- Bi₄Te₂S in R3̄m: optB86b-vdW mass density 8.21 g/cm^3, energy above the convex hull of competing phases 11 meV atom⁻¹, density of states at the Fermi level 0.02 per eV per atom [expt.: density = 8.3 g/cm³ (joseite B, natural mineral)]